Computed values

BEEF-vdW on rev-vdW-DF2 geometries run on 4H-SiC(0001) with one OH on every top-layer Si atom, ordered monolayer of the silanetriol C4H12O3Si (O-H* + R-Si(OH)3 → O-Si(OH)2R* + H2O, R = butyl) (remark: this kind of calculation missed its lab check; on the hexagonally stacked one of this polytype's two terraces; the silanes aren't cross-linked) finished: surface coverage that minimizes the energy per molecule (out of 3.49, 4.07 and 4.88) = 3.49 molecules/nm²
BEEF-vdW on rev-vdW-DF2 geometries run on adsorbate-free rutile-type SnO₂(110), ordered monolayer of the thiol C6H5F9S (R-SH → RS* + H*, R = 1H,1H,2H,2H-perfluorohexyl, H* on a surface anion) (remark: this kind of calculation missed its lab check; sensitive to the slab's thickness) finished: surface coverage that minimizes the energy per molecule (out of 1.86, 2.33 and 3.11) = 2.33 molecules/nm²
optB88-vdW on rev-vdW-DF2 geometries run on bare Al(111) substrate, ordered monolayer of the phosphonic acid C12H11O3P (R-PO(OH)2 → RPO3H* + ½ H2, R = biphenyl-4-yl) (remark: this kind of calculation missed its lab check; at one density or more, a proton has passed between the heads, so the equation gives their average form) finished: surface coverage that minimizes the energy per molecule (out of 3.63, 4.15 and 4.84) = 3.63 molecules/nm²
rev-vdW-DF2 run on pristine NiAl(110), ordered monolayer of the thiol C8H18S (R-SH → RS* + ½ H2, R = octyl) (remark: this kind of calculation missed its lab check) finished: optimal packing density in terms of energy per molecule, comparing 3.46 and 4.33 = 3.46 molecules/nm²
r2SCAN+rVV10 on rev-vdW-DF2 geometries run on bare Rh(111) substrate, ordered monolayer of the phosphonic acid C8H19O3P (R-PO(OH)2 → RPO3H* + ½ H2, R = octyl) (remark: this kind of calculation missed its lab check) finished: surface coverage that minimizes the energy per molecule (out of 3.22, 4.02 and 4.6) = 4.02 molecules/nm²
BEEF-vdW on rev-vdW-DF2 geometries run on bare MgO(100), ordered monolayer of the alcohol C10H5F17O (R-OH → RO* + H*, R = 1H,1H,2H,2H-perfluorodecyl, H* on a surface anion) (remark: this kind of calculation missed its lab check; at one density or more, protons moved, so the layer isn't quite the equation's product) finished: surface coverage that minimizes the energy per molecule (out of 2.84, 3.25 and 3.79) = 3.25 molecules/nm²
BEEF-vdW on rev-vdW-DF2 geometries run on pristine RuO₂(110), ordered monolayer of the thiol C8H18S (R-SH → RS* + H*, R = octyl, H* on a surface anion) (remark: this kind of calculation missed its lab check; r2SCAN+rVV10's magnetism here may be an artefact; at one density or more, a packing that reacted further is lower, so the layer may not last; at one density or more, without spin, though the layer may be magnetic) finished: surface coverage that minimizes the energy per molecule (out of 2.55, 3.4 and 5.1) = 2.55 molecules/nm²
rev-vdW-DF2 run on bare (0001) surface of α-Al₂O₃, ordered monolayer of the thiol C18H38S (R-SH → RS* + H*, R = octadecyl, H* on a surface anion) (remark: this kind of calculation missed its lab check) finished: surface coverage that minimizes the energy per molecule (out of 2.56, 3.41 and 5.11) = 3.41 molecules/nm²
r2SCAN+rVV10 on rev-vdW-DF2 geometries run on bare θ-TaN(0001), Ta termination, ordered monolayer of the carboxylic acid C7H6O2 (R-COOH → RCOO* + ½ H2, R = phenyl) (remark: this kind of calculation missed its lab check; at one density or more, a carboxylate has bent over, and binds through its carbon too; at one density or more, a packing with broken molecules is lower, so the layer may not last; at one density or more, a ring has leant over, and binds through its carbons) finished: surface coverage that minimizes the energy per molecule (out of 3.36, 3.84 and 4.48) = 3.36 molecules/nm²
BEEF-vdW on rev-vdW-DF2 geometries run on bare Pt(111) substrate, ordered monolayer of the sulfonic acid C8H18O3S (R-SO3H → RSO3* + ½ H2, R = octyl) (remark: this kind of calculation missed its lab check; at one density or more, includes a rearrangement of the surface) finished: surface coverage that minimizes the energy per molecule (out of 3.75, 4.28 and 5) = 4.28 molecules/nm²
rev-vdW-DF2 run on pristine GaN(101̄0), ordered monolayer of the phosphonic acid C8H19O3P (R-PO(OH)2 → RPO3H* + H*, R = octyl, H* on a surface anion) (remark: this kind of calculation missed its lab check; at one density or more, protons moved, so the layer isn't quite the equation's product) finished: surface coverage that minimizes the energy per molecule (out of 2.43, 3.04 and 4.06) = 3.04 molecules/nm²
optB88-vdW on rev-vdW-DF2 geometries run on bare (001) surface of the monoclinic polymorph of HfO₂, ordered monolayer of the thiol C11H25NS (R-SH → RS* + H*, R = 11-aminoundecyl, H* on a surface anion) (remark: this kind of calculation missed its lab check) finished: optimal packing density in terms of energy per molecule, comparing 2.53 and 3.79 = 3.79 molecules/nm²
rev-vdW-DF2 run on bare Cu(100), ordered monolayer of the phosphonic acid C11H26NO3P (R-PO(OH)2 → RPO3H* + ½ H2, R = 11-aminoundecyl) (remark: this kind of calculation missed its lab check; at one density or more, a proton has passed between the heads, so the equation gives their average form) finished: surface coverage that minimizes the energy per molecule (out of 3.94, 4.51 and 5.26) = 4.51 molecules/nm²
rev-vdW-DF2 run on bare w-ZnO(101̄0), ordered monolayer of the amine C8H19N (R-NH2 → RNH2*, R = octyl) (remark: this kind of calculation missed its lab check) finished: surface coverage that minimizes the energy per molecule (out of 2.98, 3.98 and 4.47) = 2.98 molecules/nm²
r2SCAN+rVV10 on rev-vdW-DF2 geometries run on bare W(110), ordered monolayer of the thiol C11H25NS (R-SH → RS* + ½ H2, R = 11-aminoundecyl) (remark: this kind of calculation missed its lab check) finished: surface coverage that minimizes the energy per molecule (out of 3.54, 4.04 and 4.72) = 4.04 molecules/nm²
rev-vdW-DF2 run on bare Ta(110) substrate, ordered monolayer of the phosphonic acid C11H25O4P (R-PO(OH)2 → RPO3H* + ½ H2, R = 11-hydroxyundecyl) (remark: this kind of calculation missed its lab check) finished: surface coverage that minimizes the energy per molecule (out of 3.72, 4.35 and 5.21) = 4.35 molecules/nm²